Simulation summary

1. gaseous CoCl3, name: cobalt trichloride: B2GP-PLYP-D3(BJ)//ωB97X-D3(BJ) (remark: not checked against measurements; not a one-electron transition, so may not be a spectrum's first strong band) vertical electron detachment energy of the anion 4.96 eV
2. scandium monosilicide (ScSi) (space group Cmcm, no. 63), C interstitial defect: DFT (r2SCAN) (remark: not checked against measurements) defect formation energy relative to the lowest-energy C site at the Sc-rich limit where a native defect becomes spontaneous 1.40 eV, defect formation energy relative to the lowest-energy C site at the Si-rich limit where a native defect becomes spontaneous 0.00 eV, E_f − E_f,min for C sites at mid-range chemical potentials 0.00 eV
3. the reaction Ni(CH2CHCH2)(Cp)* + H* → Ni(Cp)* + CH3CHCH2* on Ni/Si-terminated NiSi(111): rev-vdW-DF2 (remark: this method missed its lab check; the barrier may be far too high, as the path may not begin at the reactant's lowest pose; only an estimate, as no saddle converged) activation energy relative to the separately adsorbed reactants 1.36 eV
4. Mg-substituted polar orthorhombic ZrO2 with Mg on 3.12% of cation sites and 1.56% of the O sites vacant to compensate it, (111) thin film under +1% epitaxial strain, equal biaxial, one Zr31MgO63 SQS supercell, single-domain, Cartesian 1 along the longest lattice vector of the polar cell, 3 along +P with fluorite as the zero of polarization: r²SCAN+rVV10 (remark: not checked against measurements) elastic modulus C44 77 GPa, elastic modulus C55 71 GPa, elastic modulus C66 107 GPa
5. Y-doped anatase TiO2 with 2 Y substituting for Ti and 1 oxygen vacancy per 12 formula units, most stable configuration found, cell and ions fully relaxed, P1 symmetry, ideal anatase axes (a ≤ b), single-domain response at fixed strain, T = 0 K: DFT-PBEsol (remark: the same calculation in r2SCAN+rVV10 missed its lab check; the field probably drives it into or near another form; the cell is polar, so this may be a frozen ferroelectric's response) relative permittivity εr in the a direction from the D–E chord between ±1 MV/cm 64.3, induced polarization along the a axis at 1 MV/cm for the stiffer field polarity 3.80 μC cm⁻², stored energy density ∫E dP from 0 to 1 MV/cm along a, in the stiffer sense 1.83 J/cm³, electric-field-induced polarisation at 1 MV/cm along the softer of the ±a directions 7.42 μC cm⁻², energy stored per unit volume at 1 MV/cm along a, in the more easily polarised sense 4.17 J/cm³
6. amorphous Al2O3 at a coverage of 7.2 OH/nm² after conversion of one O-H* site to O-Mo(NᵗBu)₂(NMe₂)* by Mo(NᵗBu)₂(NMe₂)₂ with release of HNMe₂, reaction Mo(NtBu)2(NMe2)* + H2 → MoH(NtBu)2* + HNMe2, 2.22 nm² of surface per supercell: r²SCAN+rVV10 (remark: not checked against measurements; one patch of a glass that a learned potential made; the precursor's own reaction is doubtful; the slab has a lower form) ETS − EIS, with the adsorbed state as initial state (IS) 1.28 eV, transition-state energy relative to the separated reactants 1.20 eV, adsorbed-product state energy with respect to the isolated reactants 0.11 eV, energy of the separated products relative to the separated reactants 1.35 eV, E_des of the gaseous product 1.24 eV
7. aqueous-phase complex formation equilibrium [In(H2O)6]³⁺ + H2PO2⁻ ⇄ [In(H2PO2)(H2O)5]²⁺ + H2O, ligand, in any protonation state: hypophosphite: r²SCAN-D4/SMD//B3LYP-D4 with no outer waters (remark: the same calculation in ωB97M-V/SMD missed its lab check; the method's mean absolute error on like measurements is 8.8 log units) log₁₀ K_bind (25 °C) 11.6
8. amorphous In-Ga-O with In:Ga = 2:1, In atom (bonded to 6 O; 3.95 Å from the defect) at interstitial H (charge -1; as H on metal; nearest metals In at 1.9 Å, In at 1.9 Å, In at 2.8 Å, In at 3.0 Å and In at 3.3 Å): LAK on r²SCAN geometries (remark: such values missed their lab check, which had only other elements; a learned potential made the glass; usually not the lowest form at this charge; includes a lasting rearrangement of the glass) ¹¹⁵In NMR quadrupolar coupling parameter C_Q 205 MHz
9. amorphous In-Ga-Zn oxide (In:Ga:Zn = 1:1:2), Zn atom (bonded to 3 O and 1 H; to 4 O without the defect; 1.88 Å from the defect) at an O vacancy holding one H (charge +1; as H on metal; the missing O was bonded to 1 In, 1 Ga and 2 Zn; nearest metals Zn at 1.9 Å, Ga at 1.9 Å, In at 2.2 Å, Zn at 2.4 Å and In at 3.4 Å): HSE06 on r²SCAN geometries (remark: such values missed their lab check; a learned potential made the glass) ⁶⁷Zn quadrupole coupling constant (C_Q) 31.1 MHz
10. amorphous Sc2O3, one H2O molecule, at one cell's lowest site, centred 1.58 Å from the nearest atom of the undisturbed glass, closest contact H to O 1.40 Å, at rest: r²SCAN+rVV10 (remark: a learned potential made the glass; bonds of the glass change; for the intact gas, which may also react with the glass) molecular Bader charge -0.08 e, longest intramolecular bond length 1.049 angstrom, maximum host-atom displacement 0.84 angstrom, strain energy E_strain of the host glass 0.98 eV
11. *CH3C(C)CH → *CH3C(C)C + *H over Ru(10-15): harmonic transition-state theory on rev-vdW-DF2 (remark: this method missed its lab check on barriers) log10 of the forward rate coefficient in s⁻¹ at 200 °C 1.4, log10 of the forward rate coefficient in s⁻¹ at 300 °C 3.5, log10 of the forward rate coefficient in s⁻¹ at 400 °C 5.0, log10 of the reverse rate constant in s⁻¹ at 300 °C, per site at unit coverages 5.1
12. α-cristobalite SiO2 cut along the (101) plane and hydroxylated to 4.9 Q³ Si–OH groups per nm², etch step (*O)SiF3 + CF2(g) → SiF3-CF2-*O (CF2 inserting into the Si-O back bond; once the site has reacted with 2 HF), simulation box with 1.63 nm² in-plane area: RPBE//r²SCAN+rVV10 (remark: not checked against measurements) E_ads of the reactant (negative if bound) -0.02 eV, energy change on forming the product from the separated reactants -0.37 eV, reaction energy ΔE at the best site identified (product minus isolated reactants) -0.53 eV
13. (0001)-oriented hexagonal La2O3 with a hydroxylated surface (OH coverage: 10.0 nm⁻²), band of the bend of OH bonded to three La (the 2nd highest in wavenumber of 6 such; one mode per cell), computational cell 1.2 nm² in area: rev-vdW-DF2 (remark: such values missed their lab check in r2SCAN+rVV10; one of several forms of this termination) harmonic vibrational frequency 901 cm⁻¹
14. 4H-silicon carbide, Mg-H pair (Mg_{Si}–H_{i}), 4H polytype, charge -1, on the Si site with 4 C at 1.88 to 1.89 Å, atom: C with 3 Si at 1.80 to 1.83 Å and 1 Mg at 2.00 Å, 2.0 Å from the defect: DFT (r2SCAN) QTAIM atomic charge of C in the ground state -2.77 e, C Bader charge variation ΔQ with respect to the perfect lattice -0.04 e
15. inner-site Mo_N defect in an isolated MoSi2N4 monolayer: dielectric-dependent range-separated hybrid r²SCAN (remark: such values missed their lab check) (−/2−) CTL above the VBM 3.01 eV, (−/2−) CTL below the CBM -0.16 eV, (-1/-2) charge transition level relative to the vacuum level -3.02 eV
16. thermal ALD cycle Ni(Me-amd)2 → SiCl4 → H2 for NiSi2 on the Si-terminated (111) face of NiSi2, doses: 10 Pa for 2 s then 100 Pa for 10 s then 100 Pa for 10 s, with 5 s purges, Me-amd: N,N'-dimethylacetamidinate: a mean-field microkinetic model on r²SCAN+rVV10//rev-vdW-DF2 (worse than guessing on published processes) (remark: this model missed its lab check; growth from the precursor alone may be false; the precursor already loosens a ligand as it lands; the model has no sink for the precursor's carbon, so any that stays limits growth; saturation is unsure, as dense layers rebuild the surface; no growth of NiSi2, with solid C favoured; that may be false, as this functional puts deposition too far uphill; not yet steady) net Ni deposition per ALD cycle at 200 °C 0.010 atoms/nm², net Si deposition per ALD cycle at 200 °C 0.0051 atoms/nm², net Ni deposition per ALD cycle at 300 °C 0.015 atoms/nm², net Si deposition per ALD cycle at 300 °C 0.00 atoms/nm²